DFT results

compound & symmetry & system & theory & remark & top zone-centre optical mode [cm⁻¹] \\
\hline
HfVS$_{4}$ & P$\bar{6}$m2 & - & HSE06+D3(BJ) & without LO-TO splitting & 429 \\
PtSr$_{2}$Se & R$\bar{3}$m & - & PBEsol & without LO-TO splitting & 164 \\
Nb4Ru & I4/m & - & PBEsol & without LO-TO splitting & 258 \\
Ga$_{2}$AsBi & I$\bar{4}$2d & - & r2SCAN & without LO-TO splitting & 246 \\
ZrSc$_{2}$Al$_{2}$ & I4/mmm & - & PBEsol & without LO-TO splitting & 296 \\
AlCu$_{2}$Pt & F$\bar{4}$3m & - & vdW-DF-C09 & without LO-TO splitting & 299 \\
V$_{2}$NbC & Cmcm & - & r2SCAN & without LO-TO splitting & 565 \\
ordered Sn$_{0.9}$Si$_{0.1}$ & R3m & +3% biaxial strain in the (0001) plane, other dimensions held & PET-MAD-S 1.6 (machine-learned potential) & without LO-TO splitting & 300 \\
AgCdAsS4 & I-4 & - & PBEsol & without LO-TO splitting & 377 \\
InPt$_{2}$Zn & Pmm2 & +1% biaxial strain in the (010) plane & AM05 & without LO-TO splitting & 201 \\
Ag7Si & Fm-3m & - & vdW-DF-cx & without LO-TO splitting & 203 \\
ZnW$_{2}$Se$_{4}$ & Fd$\bar{3}$m & - & r2SCAN & without LO-TO splitting & 266 \\
Y3InO & Pm-3m & - & HISS & without LO-TO splitting & 390 \\
HfIn$_{4}$O$_{8}$ & C2/m & - & HSE06 & without LO-TO splitting & 747 \\
Ge5C & P21 & +1.5% uniaxial strain along [010] & r2SCAN & without LO-TO splitting & 547 \\
AgGeSeF & P4/nmm & - & SevenNet-0 (machine-learned potential) & without LO-TO splitting & 269 \\